Formula, System, Method, Remark, Reaction threshold energy from thermochemistry at 0 K [eV]
gas-phase DEA reaction ZnCl(OAc) + e⁻ → Zn(OAc) + Cl⁻, -, r²SCAN-D4//ωB97X-D3(BJ), not checked against measurements, 0.83
gas-phase reaction e + H2NCH2CH2NH2 → NH2⁺ + NH2CH2CH2 + 2e, parent molecule: ethylenediamine, PBE0-D3(BJ)//ωB97X-D3(BJ), -, 14.64
the gas-phase dissociative ionization e⁻ + RuCpH(CO) → RuCp(CO)⁺ + H + 2 e⁻, -, B2GP-PLYP-D3(BJ)//ωB97X-D3(BJ), not checked against measurements, 9.39
gas-phase reaction e + Ru(CO)3(PF3) → PF3⁺ + Ru(CO)3 + 2e, -, r²SCAN-D4//ωB97X-D3(BJ), not checked against measurements, 12.78
Si(OSiH3)⁺ + H + 2e⁻ channel in electron ionization of gaseous SiH(OSiH3), -, r²SCAN-D4//ωB97X-D3(BJ), not checked against measurements, 9.42
SeF2 + F⁺ + 2e⁻ channel in the electron ionization of gas-phase SeF3, -, CCSD(T)//ωB97X-D3(BJ), not checked against measurements, 19.92
the gas-phase ion-pair formation e⁻ + (CF3)2C=CH2 → (CF3)2CCH⁺ + H⁻ + e⁻, parent molecule: hexafluoroisobutene, ωB97M-V//ωB97X-D3(BJ), not checked against measurements, 13.70
gas-phase reaction e + SnCl4(NH3) → NH3⁺ + SnCl4 + 2e, -, ωB97M-V//ωB97X-D3(BJ), not checked against measurements, 10.73
the gas-phase dissociative ionization e⁻ + C2F5CH2OH → CF3CF2CH2O⁺ (rearranged) + H + 2 e⁻, "parent molecule: 2,2,3,3,3-pentafluoro-1-propanol", r²SCAN-D4//ωB97X-D3(BJ), -, 12.18
gas-phase dissociative electron attachment e⁻ + CH2NMe2 → CH3N(CH)CH3 + H⁻, parent molecule: dimethylaminomethyl radical, CCSD(T)//ωB97X-D3(BJ), not checked against measurements, 2.23
gas-phase dissociative electron attachment e⁻ + SH(OiPr) → SH⁻ + OiPr, -, r²SCAN-D4//ωB97X-D3(BJ), not checked against measurements, 0.18
the gas-phase ion-pair formation e⁻ + CrOCl3 → CrCl3⁺ + O⁻ + e⁻, -, PBE0-D3(BJ)//ωB97X-D3(BJ), not checked against measurements, 12.53
dissociative ionization of gaseous V(OH)3 to V(OH)2⁺ + OH + 2e⁻ by electron impact, -, r²SCAN-D4//ωB97X-D3(BJ), not checked against measurements, 11.74
gas-phase ion-pair dissociation e⁻ + CFBr3 → CBr3⁺ + F⁻ + e⁻, -, ωB97M-V//ωB97X-D3(BJ), not checked against measurements, 8.94
the gas-phase dissociative electron attachment e⁻ + (CF3)2CHOH → CF3CH(O)CF3 + H⁻, parent molecule: hexafluoroisopropanol, B2GP-PLYP-D3(BJ)//ωB97X-D3(BJ), not checked against measurements, 4.09
O-loss channel forming IrO2⁻ in DEA to gaseous IrO3, -, ωB97M-V//ωB97X-D3(BJ), not checked against measurements, 0.59
gas-phase ion-pair formation e⁻ + Ti(C5Me5)(OMe)3 → Ti(OMe)3⁺ + C5Me5⁻ + e⁻, -, B2GP-PLYP-D3(BJ)//ωB97X-D3(BJ), not checked against measurements, 8.40
the gas-phase dissociative ionization e⁻ + SnCl2(NH2)2 → SnCl2(NH2) + NH2⁺ + 2 e⁻, -, PBE0-D3(BJ)//ωB97X-D3(BJ), not checked against measurements, 13.98
SiHFI + I⁺ + 2e⁻ channel in the electron ionization of gas-phase SiHFI2, -, B2GP-PLYP-D3(BJ)//ωB97X-D3(BJ), not checked against measurements, 13.40
gas-phase ion-pair formation e⁻ + AlCl3(PMe3) → AlCl2(PMe3)⁺ + Cl⁻ + e⁻, -, ωB97M-V//ωB97X-D3(BJ), not checked against measurements, 7.33
gas-phase dissociative electron attachment e⁻ + Ru(PhEt)(chd) → Ru(chd)⁻ + PhEt, "PhEt: ethylbenzene, chd: 1,3-cyclohexadiene", ωB97M-V//ωB97X-D3(BJ), not checked against measurements, 2.88
PO(g) + e⁻ → P⁻(g) + O(g), -, ωB97M-V//ωB97X-D3(BJ), not checked against measurements, 5.45
gas-phase ion-pair dissociation e⁻ + SiHF2Br → SiHFBr⁺ + F⁻ + e⁻, -, B2GP-PLYP-D3(BJ)//ωB97X-D3(BJ), not checked against measurements, 11.23
the gas-phase ion-pair formation e⁻ + RuCl3(OH) → RuCl3⁺ + OH⁻ + e⁻, -, CCSD(T)//ωB97X-D3(BJ), not checked against measurements; some of this molecule's thresholds have a large triples correction, 10.39